DFT results

| Compound | Theory | Result |
|---|---|---|
| cubic HfRu(111)/cubic Ca(111) interface | r2SCAN+rVV10 | work of separation 2.68 J/m²; shortest distance across 2.71 Å; contact potential 1.05 eV |
| tetragonal Sn(110)/cubic Ac(100) interface | r2SCAN+rVV10 | work of separation 1.93 J/m²; shortest distance across 3.37 Å; contact potential 1.91 eV |
| cubic YbPd(110)/cubic Au(110) interface | r2SCAN+rVV10 | work of separation 2.65 J/m²; shortest distance across 2.79 Å; contact potential -1.77 eV |
| orthorhombic BaCl₂(001)/orthorhombic BaSi₂O₅(100) interface | r2SCAN+rVV10 | work of separation 0.838 J/m²; shortest distance across 2.66 Å; interface dipole 1.26 eV |